compound, symmetry, case, method, remark, result
gas-phase reaction Ti(OMe)4(NHMe2) → Ti(OMe)4 + HNMe2, -, -, a collision-limit estimate on CCSD(T)//PBE0-D3(BJ), not checked against measurements, common logarithm of an upper bound on the high-pressure-limit rate constant in s⁻¹ at 200 °C 11.2; common logarithm of an upper bound on the high-pressure-limit rate constant in s⁻¹ at 300 °C 12.5
indium gallium zinc oxide, "R3m, rhombohedral", Rh_Ga, DD-RSH-CAM, -, "ZPL (e⁻ capture at q = +1) 2.61 eV; Franck–Condon shift for electron capture at charge +1 0.86 eV; mean phonon energy E_ph for capture of an electron by the +1 charge state 78 meV; lower-bound estimate of the Huang–Rhys parameter S for electron trapping in charge state +1 11.1; configuration-coordinate crossing-point barrier for electron capture by the +1 charge state 0.89 eV; E_em (radiative e⁻ capture, initial charge +1) 1.75 eV"
reaction Ru(PhEt)(chd)* → Ru(cyclo[C(CHCH3)CHCHCHCHCH])(chd)* + H* on Ru(10-11), -, "PhEt: ethylbenzene, chd: 1,3-cyclohexadiene", r2SCAN+rVV10//rev-vdW-DF2, the same calculation in rev-vdW-DF2 missed its lab check, transition-state energy relative to the adsorbed reactant 0.34 eV; energy of the activated complex relative to the reactant in the gas phase -2.24 eV
the reaction CH3Br* → CH3* + Br* on N/Ti-terminated TiN(100), -, -, r2SCAN+rVV10//rev-vdW-DF2, not checked against measurements, reaction energy with each species adsorbed separately -1.85 eV
"amorphous Si₃N₄, surface groups: 4.3 NH₂/nm² + 4.3 NH/nm²", -, "reaction [C2F3O2]* + Hf(NMe2)4 → NMe2* + [C2F3O2]Hf(NMe2)3 (Hf(NMe2)4 = tetrakis(dimethylamido)hafnium) at a full inhibitor layer of CF3COOH (bound by CF3COOH + NH2* → C2O2F3* + NH3; 3.4 per nm²), 1.16 nm² cell", r2SCAN+rVV10, not checked against measurements; an unconfirmed saddle; its edge-sharing tetrahedra may be unusually reactive; one patch of a glass that a learned potential made; the slab has a lower form, E_TS relative to the separated reactants 1.75 eV; activation energy E_a referenced to the adsorbed state 2.62 eV
gas-phase dissociative ionization e⁻ + SiCpCl3 → SiCl3 + Cp⁺ + 2 e⁻, -, -, ωB97M-V//ωB97X-D3(BJ), not checked against measurements, minimum energy thermochemically required for the reaction at 0 K 11.56 eV
the gas-phase ion-pair formation e⁻ + InCl2(dmae) → InCl2⁻ + dmae⁺ (rearranged) + e⁻, -, dmae: 2-dimethylaminoethoxo, ωB97M-V//ωB97X-D3(BJ), not checked against measurements, minimum energy thermochemically required for the reaction at 0 K 5.56 eV
the intrinsic stacking fault on (111) in a random zinc-blende Ga0.75Al0.25P alloy, -, without segregation, PBEsol on r2SCAN geometries, the same calculation in r2SCAN missed its lab check, stacking-fault energy γ_SF 30.9 mJ/m²